First-principles data

Q: What does optB88-vdW//rev-vdW-DF2 give for the formation of SiH₂F* and an adsorbed fluorine atom from SiH₂F₂* on silicon-terminated C49-type TiSi₂(021) (Miller indices for a < c < b) (remark: the same calculation in rev-vdW-DF2 missed its lab check)?
A: The activation barrier from the adsorbed reactant is 0.68 eV and the energy of the transition state relative to the gas-phase reactant is 0.46 eV.

Q: What does RPBE//rev-vdW-DF2 give for the loss of one H atom from adsorbed CNC(CH₃)NC to the Ru(0001) surface, leaving CNC(CH₂)NC* and H*?
A: The activation barrier from the adsorbed reactant is 1.44 eV.

Task: estimate the r²SCAN+rVV10//rev-vdW-DF2 result for CH₃O* dissociation to HCHO* and H* on the Mo/N termination of β-Mo₂N(001) (remark: the same calculation in rev-vdW-DF2 missed its lab check).
Answer: activation barrier from the adsorbed reactant 0.79 eV

Q: What does RPBE//rev-vdW-DF2 give for the reaction Mo((CH3)3CN)2(N(CH3)2)* → Mo((CH3)3CN)2* + N(CH3)2* on Si-terminated hexagonal MoSi2(10-11)?
A: The activation barrier from the adsorbed reactant is 0.35 eV.

Q: What does RPBE//rev-vdW-DF2 give for SiBrI(ads) → SiBr(ads) + I(ads) on Si-terminated NbSi₂(101̄2) (remark: the saddle has no imaginary mode on a rigid slab; the surface itself rearranges)?
A: The activation barrier from the adsorbed reactant is 0.09 eV.

Task: estimate the RPBE//rev-vdW-DF2 result for the reaction NH3* → NH2* + H* on Rh(111).
Answer: activation barrier from the adsorbed reactant 1.52 eV and energy of the transition state relative to the gas-phase reactant 0.93 eV

Q: What does RPBE//rev-vdW-DF2 give for the loss of one I atom from adsorbed Al(CH₃)I₂ to the Mo(111) surface, leaving Al(CH₃)I* and I*?
A: The activation barrier from the adsorbed reactant is 0.05 eV and the energy of the transition state relative to the gas-phase reactant is -2.74 eV.

Q: What does RPBE//rev-vdW-DF2 give for the reaction CH2C(O)NC* → CH2CO* + CN* on Ni(111)?
A: The activation barrier from the adsorbed reactant is 0.46 eV.

Task: estimate the rev-vdW-DF2 result for the reaction EtCpH* → (EtCp)* + H* on Al-terminated RuAl(100) (EtCpH: 1-ethylcyclopentadiene) (remark: this method missed its lab check).
Answer: activation barrier from the adsorbed reactant 0.63 eV and energy of the transition state relative to the gas-phase reactant -0.86 eV

Task: estimate the RPBE//rev-vdW-DF2 result for the reaction CN* → C* + N* on Si-terminated Mo₃Si(110) (remark: the barrier may be too low, as DFT didn't follow the whole path).
Answer: activation barrier from the adsorbed reactant 1.33 eV

Q: What does optB88-vdW//rev-vdW-DF2 give for the loss of one H atom from adsorbed CH₂CH to the Cu(111) surface, leaving CH₂C* and H* (remark: the same calculation in rev-vdW-DF2 missed its lab check)?
A: The activation barrier from the adsorbed reactant is 1.01 eV.

Q: What does RPBE//rev-vdW-DF2 give for the dissociation of adsorbed NH₂NH into adsorbed NHNH and H on the N/Ti-terminated TiN(100) surface?
A: The activation barrier from the adsorbed reactant is 1.18 eV.

Task: estimate the RPBE//rev-vdW-DF2 result for the reaction Ir(cyclo[CCH2CH2CHCHCH2CH2CH])* → Ir* + cyclo[CCH2CH2CHCHCH2CH2CH]* on Ir(111) precovered with 3.9 O per nm² (1.03 nm² cell) (remark: the saddle has no imaginary mode on a rigid slab; the layer rearranges into a higher form than its reference, and a lower one may exist; the barrier may be too low, as DFT didn't follow the whole path; DFT didn't follow the whole path).
Answer: activation barrier from the adsorbed reactant 2.06 eV, reverse activation barrier from the separately adsorbed products 1.10 eV and energy of the transition state less that on the clean surface, both relative to the gas 0.47 eV

Q: What does r²SCAN+rVV10//rev-vdW-DF2 give for AlI₂(ads) → AlI(ads) + I(ads) on Al-terminated Al₃Ta(110) (remark: the same calculation in rev-vdW-DF2 missed its lab check; the top lies below the separated reactants or products)?
A: The activation barrier from the adsorbed reactant is 0.41 eV.

Task: estimate the RPBE//rev-vdW-DF2 result for CH₃NH₂* → CH₃NH* + H* on the Si-terminated tetragonal WSi₂(112) surface.
Answer: activation barrier from the adsorbed reactant 0.98 eV and energy of the transition state relative to the gas-phase reactant 0.23 eV

Task: estimate the optB88-vdW//rev-vdW-DF2 result for the reaction Ti(CH3CH(CH3)O)(CH3C(CH3)O)* → Ti(CH3CH(CH3)O)* + CH3C(CH3)O* on Al-terminated γ-TiAl(110) (remark: the same calculation in rev-vdW-DF2 missed its lab check).
Answer: activation barrier from the adsorbed reactant 1.55 eV